DFT results

At the ωB97M-V//ωB97X-D3(BJ) level, gaseous CrO2(OiPr)2 (name: diisopropoxodioxochromium) shows an O 2p character of the orbital vacated on vertical ionization of 77 %, a C 2p character of the orbital vacated on vertical ionization of 15 %, a H 1s character of the orbital vacated on vertical ionization of 6 % and an RMS radius of the vertically ionized orbital of 2.1 Å.